Calculated properties

Compound & Space group & Theory & Remark & ΔHf [eV/atom] \\
\hline
Ni7Pd2 & #162 & DFT-PBEsol & - & 0.06 \\
Cu2TeS & Cmc21 & DFT (r2SCAN) & - & -0.08 \\
Y3GeS2 & #15 & DFT-PBEsol & - & -1.80 \\
GePbC & P-3m1 & rSCAN & doubtful: it includes the strain energy of another functional's geometry & 0.84 \\
SrMgPF & #129 & rev-vdW-DF2 & - & -2.15 \\
BaLaFeNbO6 & #82 & WC & - & -2.70 \\
ordered CdSe0.8Te0.2 & #160 & DFT-PBEsol & - & -0.51 \\
Co2Fe3Sn3 & #47 & DFT-PBEsol & - & 0.10 \\
Ga7N5P2 & #119 & DFT (r2SCAN) & - & -0.44 \\
Ti2Pt6B & #225 & DFT (r2SCAN) & - & -0.64 \\
VCrN & #162 & DFT (LDA) & doubtful: it includes the strain energy of another functional's geometry & -1.01 \\
PbCd2S3 & #156 & DFT-PBEsol & - & -0.49 \\